monoclinic BiLaNa<sub>2</sub>TeS<sub>3</sub> (Pm), uniaxial strain ε = +1% along [001]; MACE-MPA-0+D3(BJ) (machine-learned potential); mean atomic volume: 26.1 Å³ per atom